{"formula": "Fe3Pt4Ni4", "sg": "#71", "xc": "DFT (PBEsol)", "average volume per atom [Å³ per atom]": 12.5}
{"formula": "WPt4Cu3", "sg": "#139", "xc": "EAM (force field)", "average volume per atom [Å³ per atom]": 13.8}